Simulation summary

| Compound | Symmetry | System | Method | Remark | Result |
|---|---|---|---|---|---|
| reactant complex (RC) of the oxidative addition Ru(CO)3(g) + CH4(g) → RuH(CH3)(CO)3(g) | - | total electron spin 0 | ωB97X-D3(BJ) | - | length of the C–H bond that is cleaved in the reaction 1.13 Å; Mayer bond order of the C–H bond broken in the reaction 0.86; r_Ru–C (bond formed during the reaction) 2.41 Å; Ru-C MBO (bond formed on reaction) 0.20; r_Ru–H (bond formed during the reaction) 2.05 Å; Ru-H MBO (bond formed on reaction) 0.15 |
| zinc-blende SiGe | F-43m | interstitial Si, an ordered alloy, charge +1, spin 1/2, about C1 symmetry, nucleus: Si with 4 Si at 2.34 to 2.41 Å and 1 Ge at 2.74 Å, part of the defect, 2.41 Å from the atom with the most spin | DD-PBE0 on HSE06 geometries | this charge is never the stable one; sensitive to the k-mesh; the isotropic part lacks core polarization | ²⁹Si Fermi contact term 2.20 MHz; A_dip(²⁹Si) (A∥ = A_iso + 2A_dip) 1.43 MHz |
| non-crystalline In–Ga–Zn oxide with [In]:[Ga]:[Zn] = 1:3:2 | - | Zn atom (bonded to 4 O at 1.93 to 1.94 Å), pristine, quenched model 5 | LAK on r²SCAN geometries | such values missed their lab check; a learned potential made the glass | QCC C_Q for Zn-67 12.0 MHz |
| gas-phase reaction SbI3 + H2O → SbI2(OH) + HI | - | - | transition-state theory on CCSD(T)//PBE0-D3(BJ) | not checked against measurements; the barrier from the reactants' complex may be much higher | log10 k_eff (s⁻¹) per molecule at 100 Pa co-reactant pressure and 200 °C -4.9; log10 k_eff (s⁻¹) per molecule at 100 Pa co-reactant pressure and 300 °C -3.5; log10 k_eff (s⁻¹) per molecule at 100 Pa co-reactant pressure and 400 °C -2.5 |
| borosilicate glass with an atomic ratio B:Si = 4:15 (modeled as Si30B8O72) | - | reaction B-O + H2O → B-OH + H-O of one molecule with one B-O bond, at one 1.36 Å bond picked for a low transition state, with the attacked B bonded to 3 O, and the leaving O to 1 B and 1 Si at an angle of 141° to the bond, in the product | r²SCAN+rVV10 | the glass is a bond-switching model | B–O distance (attacked atom to leaving atom) 2.60 Å; d(B–O) between the attacked atom and the O from the molecule 1.37 Å; distance between the attacking molecule's oxygen and the transferring hydrogen 2.39 Å; separation between the departing oxygen and the hydrogen being transferred 0.96 Å |
| Al6 Re1 | Cmcm, No. 63 | randomly placed Al vacancies, Al-site fraction 7%, overall site fraction 6.1/100 | PBEsol | the perfect host distorts too; many defects may have changed form on relaxing; not fully relaxed | typical spacing from one rhenium atom to the closest other rhenium atom 4.47 Å; typical shortest Re–Al distance for each Re atom 2.51 Å; typical spacing from one aluminum atom to the closest other aluminum atom 2.65 Å |
| electron-induced loss of a singly charged chlorine cation from gas-phase BCl2(NH2) leaving neutral BCl(NH2) and 2 free electrons | - | - | ωB97M-V//ωB97X-D3(BJ) | not checked against measurements | thermochemical reaction threshold ΔE(0 K) 18.25 eV |
| (100) face of ZnCl2 in the δ phase | - | ligand transfer Cl* + H(Me2amd) → Me2amd* + HCl (Me2amd = N,N'-dimethylacetamidinate), which hands Me2amd to a top Zn atom (originally bonded to 4 Cl), 1.82 nm² surface cell | r²SCAN+rVV10 | this method missed its lab check on barriers; a lower path may exist; no saddle was found; other bonds change too; the product has a lower form | activation energy Ea, referenced to the adsorbed state 2.77 eV |
| Ge(111):H (1 H per top Ge) | - | etch step (*Ge)SiHF2 + HF(g) → *GeH + SiHF3(g) (HF breaking the last Si-Ge back bond), 1.25 nm² surface cell | HSE06-D3(BJ)//r²SCAN+rVV10 with a CCSD(T) cluster correction | r2SCAN+rVV10 missed its lab check on barriers | forward barrier from the adsorbed state 1.67 eV; ETS (relative to separated reactants) 1.46 eV; ΔE‡_rev (adsorbed products → TS) 2.91 eV |
| isolated neutral Ba–Lu atom pair | - | classical trajectories on the repulsive branch of the lowest potential curve found, at the stated c.m. energy | scalar-relativistic ωB97M-V | not checked against measurements | transport cross section at 100 eV 5.87 Å²; transport cross section at 300 eV 3.71 Å²; transport cross section at 1000 eV 2.10 Å²; transport cross section at 3000 eV 1.18 Å² |
| gaseous TeH | - | name: tellurium monohydride | ωB97X-D3(BJ) | - | distance between Te and H 1.652 Å |
| Ti at the Σ11 (332)[1-10] symmetric tilt grain boundary in bcc Mo | - | replacing molybdenum 2.5 Å from the grain-boundary plane, one solute atom for every 0.93 nm² | r²SCAN | this method missed its lab check | solute segregation energy, referenced to a substitutional site in bulk Mo (negative values favour segregation) 0.18 eV |